Computed values

formula, symmetry, theory, average volume per atom [Å3/atom]
Ba2CaPbSe4, P2/m, r2SCAN+rVV10, 31.6